Computed values

Formula & Symmetry & System & Method & Remark & Result \\
\hline
indium gallium zinc oxide (InGaZnO$_{4}$) & - & O PKA, layered Ga/Zn-ordered phase, axes b < a < c, first shell 1 Ga and 3 In, N = 182, 0 K, initial velocity along [-0.05 1 0.05], 39° from the nearest neighbour bond, O atom 3.3 Å along the track at 0.5 Å impact parameter, one trajectory, recoil energy 15.7 eV & PBEsol on r2SCAN geometries & not checked against measurements; may be off, as a trajectory didn't conserve energy well; may depend on the k-points and the cell's size & excess potential energy ΔE$_{pot}$ over the pristine lattice at the trajectory's highest-energy snapshot 10.06 eV \\
aluminum trifluoride (AlF$_{3}$) & - & F PKA, 176-atom α-AlF$_{3}$ supercell at 0 K, 2-fold Al-coordinated recoil atom, direction ≈ [$\bar{1}$010] + 3°, 78° to the nearest bond, b = 0.2 Å for the F atom 3.4 Å ahead, one trajectory, T$_{recoil}$ = 20.6 eV & r2SCAN molecular dynamics & - & potential energy relative to the perfect crystal at 3.11 fs 0.79 eV; potential energy relative to the perfect crystal at 4.67 fs 1.60 eV; potential energy relative to the perfect crystal at 6.25 fs 2.60 eV; potential energy relative to the perfect crystal at 9.51 fs 4.90 eV; potential energy relative to the perfect crystal at 13.91 fs 8.55 eV; potential energy relative to the perfect crystal at 20.28 fs 12.07 eV \\
boron nitride (BN) & F$\bar{4}$3m & N PKA, individual trajectory, 184-atom cell, T = 0 K, struck atom bound to 4 B atoms and given 32.6 eV of kinetic energy, directed about 3° from [111] and 68° from the direction of a bonding partner, B atom 4.7 Å forward along the recoil axis at a lateral offset of 0.2 Å & r²SCAN & not checked against measurements & excess potential energy ΔE$_{pot}$ over the pristine lattice at the trajectory's highest-energy snapshot 25.33 eV \\